* La2PbSnO6 [R-3], on the lattice of La2PbTiO6: PBEsol computed smallest direct gap 2.614 eV